Calculated properties

[DFT-r2SCAN] sinoite (disilicon dinitride oxide), complex of a N vacancy defect and H in an interstitial position (remark: v_N–H_i(+4) may not be converged; v_N–H_i can rearrange into a lower defect; at or just beyond a band edge in HSE06): ε(+4/+2) − Ev = -1.12 eV
[DFT-HSE06] ScSbTe3 (Pnma), Te on Sb's site: ε(+1/0) − Ev = 0.63 eV, Ec − ε(+1/0) = 0.52 eV, ε(0/−1) − Ev = 0.65 eV, Ec − ε(0/−1) = 0.50 eV
[DFT-HSE06] Al₂MgSe₄ (R3̄m), Si dopant on an Al site: ε(+1/−1) − Ev = 1.24 eV, Ec − ε(+1/−1) = 0.84 eV
[r2SCAN with HSE06 band edges] In6TeO12 (R-3), Mg on In's site: ε(+2/+1) − Ev = 0.77 eV, Ec − ε(+2/+1) = 2.10 eV, ε(+1/0) − Ev = 0.91 eV, Ec − ε(+1/0) = 1.96 eV, ε(0/−1) − Ev = 1.01 eV, Ec − ε(0/−1) = 1.86 eV
[DFT-HSE06] Bi₃LaTe₆ (P2₁/m), Te vacancy defect, Wyckoff position 2e at (0.12, 0.25, 0.48) (remark: further charges may be stable): ε(+2/0) − Ev = 0.54 eV, Ec − ε(+2/0) = 0.59 eV
[r2SCAN with HSE06 band edges] tetragonal lithium metaborate, N dopant on an O site: ε(+2/+1) − Ev = 1.39 eV, Ec − ε(+2/+1) = 7.82 eV, ε(+1/0) − Ev = 1.66 eV, Ec − ε(+1/0) = 7.56 eV, ε(0/−1) − Ev = 3.46 eV, Ec − ε(0/−1) = 5.75 eV
[DFT-HSE06] weberite-type TaLa₃O₇, O vacancy defect, Wyckoff position 16h (0.12, 0.32, 0.53) (remark: By its imaginary polar vibration the perfect crystal would distort at 0 K, and these numbers are for the undistorted form): ε(+2/+1) − Ev = 4.22 eV, Ec − ε(+2/+1) = 0.78 eV, ε(−1/−2) − Ev = 4.97 eV, Ec − ε(−1/−2) = 0.03 eV
[r2SCAN+rVV10 with HSE06 band edges] NaCsTe (P4/nmm), Na on the Cs site: ε(+1/0) − Ev = 0.21 eV, Ec − ε(+1/0) = 2.69 eV
[DFT-HSE06] SrGa₂O₄ (strontium gallate) (P2₁/c), Tb dopant on a Sr site, Wyckoff position 4e at (0.46, 0.74, 0.15) (remark: 4f levels left out): ε(+1/0) − Ev = 4.88 eV, Ec − ε(+1/0) = 0.05 eV
[DD-RSH-CAM] C3H3InO6 (P63), F on O's site, site 6c at 0.02 0.58 0.76 (remark: further charges may be stable): ε(+1/−1) − Ev = 6.02 eV, Ec − ε(+1/−1) = 3.91 eV
[DFT-r2SCAN] corundum (aluminium oxide), complex of a Cl dopant on an O site and an O vacancy defect: ε(+3/+2) − Ev = 2.45 eV, ε(+2/+1) − Ev = 2.80 eV, ε(+1/0) − Ev = 5.82 eV
[r2SCAN with HSE06 band edges] Cu₃PSe₂S₂ (Pmn2₁), H in an interstitial position: ε(+1/−1) − Ev = 0.71 eV, Ec − ε(+1/−1) = 0.87 eV